rock-salt CaS (Fm-3m), Mn on Ca's site | r2SCAN with HSE06 band edges | (+2/+1) defect level above the top of the valence band 0.14 eV | (+2/+1) defect level below the bottom of the conduction band 3.27 eV | (+1/0) defect level above the top of the valence band 0.59 eV | (+1/0) defect level below the bottom of the conduction band 2.82 eV
Ca2 O7 V2 (C2/m), Mo-for-vanadium substitution (Mo_V) | r2SCAN with HSE06 band edges | (+1/0) defect level above the top of the valence band 3.74 eV | (+1/0) defect level below the bottom of the conduction band 1.04 eV | (0/-1) defect level above the top of the valence band 4.12 eV | (0/-1) defect level below the bottom of the conduction band 0.66 eV